DFT results

r²SCAN run on an O vacancy near the interface of amorphous Al2O3 on amorphous SiO2, 1.7 Å into the amorphous SiO2 from interface 1 (remark: one site in one model; the same calculation in HSE06 missed its lab check) finished: transition level above valence band of amorphous Al2O3 (+2/0) = 1.80 eV